First-principles data

| Compound | Symmetry | Functional | Volume per atom [Å3/atom] |
|---|---|---|---|
| niobium nickel germanide NbNiGe | I4/mmm | GGA-PBEsol | 14.0 |
| Cs3RbGd4Se8 | R-3m | HISS | 32.7 |
| Ba-Sr-In compound Ba$_3$Sr$_2$In$_4$ | P$\bar{3}$m1 | r²SCAN | 38.0 |
| Co-Pt-Cu compound Co$_2$PtCu$_4$ | P1 | EAM (force field) | 11.6 |